[r2SCAN meta-GGA] La2Pt3ZnP4 (P-4m2): electrons per atom (filled shells, Zn 3d) = 9.9, band centre from the Fermi level (filled shells, Zn 3d) = -8.15 eV, electrons per atom (filled shells, P 3p) = 3.7, band centre from the Fermi level (filled shells, P 3p) = -4.70 eV
[r2SCAN meta-GGA] Pd7SnSb2 (I4/mmm): electrons per atom (filled shells, Pd 4d) = 9.4, band centre from the Fermi level (filled shells, Pd 4d) = -3.30 eV, electrons per atom (filled shells, Sn 5s) = 1.4, band centre from the Fermi level (filled shells, Sn 5s) = -8.06 eV, electrons per atom (filled shells, Sn 5p) = 2.5, band centre from the Fermi level (filled shells, Sn 5p) = -4.34 eV
[r2SCAN meta-GGA] AgMnIrO6 (P-31c): electrons per atom (filled shells, O 2p) = 4.8, band centre from the Fermi level (filled shells, O 2p) = -3.93 eV
[r2SCAN meta-GGA] Ba2Au3Ga4Sn (P-4m2): electrons per atom (filled shells, Ba 5p) = 6.0, band centre from the Fermi level (filled shells, Ba 5p) = -13.51 eV, electrons per atom (filled shells, Au 5d) = 9.6, band centre from the Fermi level (filled shells, Au 5d) = -4.84 eV, electrons per atom (filled shells, Ga 4s) = 1.4, band centre from the Fermi level (filled shells, Ga 4s) = -6.04 eV
[r²SCAN+rVV10] EuYAuTe3 (Cmcm): electrons per atom (filled shells, Te 5s) = 1.7, band centre from the valence band top (filled shells, Te 5s) = -11.90 eV, electrons per atom (filled shells, Te 5p) = 4.5, band centre from the valence band top (filled shells, Te 5p) = -3.34 eV
[r²SCAN+rVV10] BaGa2Sb2 (Pnma): electrons per atom (filled shells, Ba 5p) = 6.0, band centre from the valence band top (filled shells, Ba 5p) = -13.94 eV, electrons per atom (filled shells, Ga 4s) = 1.2, band centre from the valence band top (filled shells, Ga 4s) = -6.74 eV, electrons per atom (filled shells, Ga 4p) = 2.1, electrons per atom (filled shells, Sb 5s) = 1.6
[r2SCAN meta-GGA] PdIrTeO6 (P-31c): electrons per atom (filled shells, Pd 4d) = 8.4, band centre from the Fermi level (filled shells, Pd 4d) = -2.73 eV, electrons per atom (filled shells, Ir 5d) = 6.7, band centre from the Fermi level (filled shells, Ir 5d) = -3.41 eV, electrons per atom (filled shells, Te 5s) = 0.9, band centre from the Fermi level (filled shells, Te 5s) = -10.55 eV
[r2SCAN meta-GGA] MgPd6Ga5 (Cmmm): electrons per atom (filled shells, Pd 4d) = 9.4, band centre from the Fermi level (filled shells, Pd 4d) = -3.67 eV, electrons per atom (filled shells, Ga 4s) = 1.1, band centre from the Fermi level (filled shells, Ga 4s) = -7.61 eV, electrons per atom (filled shells, Ga 4p) = 2.2, band centre from the Fermi level (filled shells, Ga 4p) = -4.09 eV
[r2SCAN meta-GGA] RhAs3 (Im-3): electrons per atom (filled shells, Rh 4d) = 8.1, band centre from the Fermi level (filled shells, Rh 4d) = -3.94 eV, electrons per atom (filled shells, As 4s) = 1.7, band centre from the Fermi level (filled shells, As 4s) = -11.94 eV, electrons per atom (filled shells, As 4p) = 3.3, band centre from the Fermi level (filled shells, As 4p) = -4.39 eV
[r2SCAN meta-GGA] TiV6Al (Amm2): electrons per atom (filled shells, Ti 3d) = 3.0, band centre from the Fermi level (filled shells, Ti 3d) = -1.68 eV, electrons per atom (filled shells, V 3d) = 3.9, band centre from the Fermi level (filled shells, V 3d) = -1.74 eV, electrons per atom (filled shells, Al 3p) = 2.8, band centre from the Fermi level (filled shells, Al 3p) = -2.79 eV
[r2SCAN meta-GGA] LaMnRuGe2 (I-4m2): electrons per atom (filled shells, La 5d) = 2.2, band centre from the Fermi level (filled shells, La 5d) = -2.57 eV, electrons per atom (filled shells, La 4f) = 0.2, band centre from the Fermi level (filled shells, La 4f) = -1.87 eV, electrons per atom (filled shells, Mn 3d) = 5.6, band centre from the Fermi level (filled shells, Mn 3d) = -2.93 eV
[r2SCAN meta-GGA] Hf4AuGaC2 (P-6m2): electrons per atom (filled shells, Ga 4p) = 2.2, band centre from the Fermi level (filled shells, Ga 4p) = -2.20 eV, electrons per atom (filled shells, C 2p) = 3.3, band centre from the Fermi level (filled shells, C 2p) = -3.50 eV
[r2SCAN meta-GGA] Ba2MgAu4Sn3 (P-4m2): electrons per atom (filled shells, Ba 5p) = 6.0, band centre from the Fermi level (filled shells, Ba 5p) = -13.73 eV, electrons per atom (filled shells, Au 5d) = 9.7, band centre from the Fermi level (filled shells, Au 5d) = -4.85 eV, electrons per atom (filled shells, Sn 5s) = 1.7, band centre from the Fermi level (filled shells, Sn 5s) = -7.38 eV
[r²SCAN+U] A-site-ordered perovskite CaCu3Mn4O12: electrons per atom (filled shells, Cu 3d) = 9.2, band centre from the valence band top (filled shells, Cu 3d) = -3.37 eV, electrons per atom (filled shells, Mn 3d) = 4.8, band centre from the valence band top (filled shells, Mn 3d) = -4.44 eV, electrons per atom (filled shells, O 2p) = 5.0, band centre from the valence band top (filled shells, O 2p) = -3.34 eV
[r²SCAN+rVV10] Ca4SbI5 (C2/m): electrons per atom (filled shells, Sb 5s) = 1.8, band centre from the valence band top (filled shells, Sb 5s) = -8.00 eV, electrons per atom (filled shells, Sb 5p) = 5.1, band centre from the valence band top (filled shells, Sb 5p) = -0.91 eV, electrons per atom (filled shells, I 5p) = 5.7, band centre from the valence band top (filled shells, I 5p) = -3.19 eV
[r2SCAN meta-GGA] Ba3YSb2O9 (P-3m1): electrons per atom (filled shells, Sb 5p) = 1.2, band centre from the Fermi level (filled shells, Sb 5p) = -7.10 eV, electrons per atom (filled shells, O 2p) = 5.1, band centre from the Fermi level (filled shells, O 2p) = -4.86 eV
[r2SCAN meta-GGA] Y5RhPd2 (Pbam): electrons per atom (filled shells, Y 4d) = 1.9, band centre from the Fermi level (filled shells, Y 4d) = -2.05 eV, electrons per atom (filled shells, Rh 4d) = 8.4, band centre from the Fermi level (filled shells, Rh 4d) = -3.09 eV, electrons per atom (filled shells, Pd 4d) = 9.3, band centre from the Fermi level (filled shells, Pd 4d) = -3.47 eV
[r2SCAN meta-GGA] Ti4Bi3 (I-43d): electrons per atom (filled shells, Ti 3d) = 2.9, band centre from the Fermi level (filled shells, Ti 3d) = -1.81 eV, electrons per atom (filled shells, Bi 6s) = 1.7, band centre from the Fermi level (filled shells, Bi 6s) = -11.83 eV, electrons per atom (filled shells, Bi 6p) = 3.9, band centre from the Fermi level (filled shells, Bi 6p) = -3.56 eV
[r²SCAN+rVV10] Ba4SbTe2I (P2/m): electrons per atom (filled shells, Te 5s) = 1.9, band centre from the valence band top (filled shells, Te 5s) = -10.56 eV, electrons per atom (filled shells, Te 5p) = 5.4, band centre from the valence band top (filled shells, Te 5p) = -2.28 eV, electrons per atom (filled shells, I 5p) = 5.7, band centre from the valence band top (filled shells, I 5p) = -4.48 eV
[r2SCAN meta-GGA] Pd4Pt3In (C2/m): electrons per atom (filled shells, Pd 4d) = 9.3, band centre from the Fermi level (filled shells, Pd 4d) = -2.68 eV, electrons per atom (filled shells, Pt 5d) = 9.0, band centre from the Fermi level (filled shells, Pt 5d) = -2.85 eV, electrons per atom (filled shells, In 5s) = 1.1, band centre from the Fermi level (filled shells, In 5s) = -6.57 eV
[r²SCAN+rVV10] C13H12Cl2O6Zn (P-1): electrons per atom (filled shells, Zn 3d) = 10, band centre from the valence band top (filled shells, Zn 3d) = -4.89 eV, electrons per atom (filled shells, H 1s) = 0.6, band centre from the valence band top (filled shells, H 1s) = -6.08 eV, electrons per atom (filled shells, C 2p) = 2.6, band centre from the valence band top (filled shells, C 2p) = -5.79 eV
[r²SCAN+rVV10] C22H24Cd2N6O14 (P-1): electrons per atom (filled shells, N 2p) = 3.3, band centre from the valence band top (filled shells, N 2p) = -4.85 eV, electrons per atom (filled shells, H 1s) = 0.5, band centre from the valence band top (filled shells, H 1s) = -6.50 eV, electrons per atom (filled shells, Cd 4d) = 10, band centre from the valence band top (filled shells, Cd 4d) = -6.47 eV
[r²SCAN+U+rVV10] K2TlCuBr5 (Cmc2_1): electrons per atom (filled shells, K 3p) = 6.0, band centre from the valence band top (filled shells, K 3p) = -12.83 eV, electrons per atom (filled shells, Tl 6s) = 1.6, band centre from the valence band top (filled shells, Tl 6s) = -4.53 eV, electrons per atom (filled shells, Tl 6p) = 1.1, electrons per atom (filled shells, Cu 3d) = 9.8
[r2SCAN meta-GGA] Sc2RuGeSi (C2/m): electrons per atom (filled shells, Ge 4p) = 3.2, band centre from the Fermi level (filled shells, Ge 4p) = -2.88 eV, electrons per atom (filled shells, Si 3p) = 2.9, band centre from the Fermi level (filled shells, Si 3p) = -3.71 eV